We ran HSE06 on a Fe–Ge defect pair (Fe_{Ga}–Ge_{Ga}) in wurtzite gallium nitride (minimum-energy configuration at every charge state) (remark: not checked against measurements) and found that its change in charged-state formation energy at EF = VBM, q = +1, hydrostatic ΔV/V = -1.5% is 0 meV, its change in charged-state formation energy at EF = VBM, q = +1, hydrostatic ΔV/V = +1.5% is 0 meV, its formation energy at -2% (001) biaxial strain relative to the unstrained crystal, charge state +1, Fermi level at the valence band maximum is 64 meV, its formation energy at +2% (001) biaxial strain relative to the unstrained crystal, charge state +1, Fermi level at the valence band maximum is 66 meV, its ΔE_form (-1% strain, uniaxial stress ∥ [100], q = +1, EF at VBM, most stable orientation) is 46 meV and its ΔE_form (+1% strain, uniaxial stress ∥ [100], q = +1, EF at VBM, most stable orientation) is 24 meV. When a Lu–Y defect pair (Lu_{Hf}–Y_{Hf}) in monoclinic hafnium oxide (minimum-energy configuration at every charge state) is calculated with HSE06 (remark: not checked against measurements), the ΔEf (q = 0) at a hydrostatic volume change ΔV/V0 = -1.5% is 229 meV, the ΔEf (q = 0) at a hydrostatic volume change ΔV/V0 = +1.5% is -218 meV, the formation energy at -2% (001) biaxial strain relative to the unstrained crystal, q = 0 is 507 meV, the formation energy at +2% (001) biaxial strain relative to the unstrained crystal, q = 0 is -536 meV, the change in defect formation energy at -1% strain under uniaxial stress along [100], charge state 0 is 117 meV and the change in defect formation energy at +1% strain under uniaxial stress along [100], charge state 0 is -123 meV. When a C–Si defect pair (C_{N}–Si_{N}) in beta-silicon nitride in P63/m (minimum-energy configuration at every charge state) is calculated with HSE06 (remark: not checked against measurements), the ΔEf (q = 0) at a hydrostatic volume change ΔV/V0 = -1.5% is 444 meV, the ΔEf (q = 0) at a hydrostatic volume change ΔV/V0 = +1.5% is -439 meV, the formation energy at -2% (001) biaxial strain relative to the unstrained crystal, q = 0 is 1448 meV, the formation energy at +2% (001) biaxial strain relative to the unstrained crystal, q = 0 is -1513 meV, the ΔE_form (-1% strain, uniaxial stress ∥ [100], q = 0, most stable orientation) is 209 meV and the ΔE_form (+1% strain, uniaxial stress ∥ [100], q = 0, most stable orientation) is -219 meV. We ran HSE06 on a La–Ti defect pair (La_{Hf}–Ti_{Hf}) in hafnon (hafnium silicate) (minimum-energy configuration at every charge state) (remark: the supercell may bias an open shell's anisotropy; not checked against measurements) and found that its change in charged-state formation energy at EF = VBM, q = +1, hydrostatic ΔV/V = -1.5% is 263 meV, its change in charged-state formation energy at EF = VBM, q = +1, hydrostatic ΔV/V = +1.5% is -269 meV, its formation energy at -2% (001) biaxial strain relative to the unstrained crystal, charge state +1, Fermi level at the valence band maximum is 267 meV, its formation energy at +2% (001) biaxial strain relative to the unstrained crystal, charge state +1, Fermi level at the valence band maximum is -315 meV, its ΔE_form (-1% strain, uniaxial stress ∥ [100], q = +1, EF at VBM, most stable orientation) is 61 meV and its ΔE_form (+1% strain, uniaxial stress ∥ [100], q = +1, EF at VBM, most stable orientation) is -81 meV.